Computed values

HSE06 predicts that Mg$_5$PdIn [P4/mmm, #123] has a density of states within about 0.2 eV of the Fermi energy of 0.284 states/eV per atom.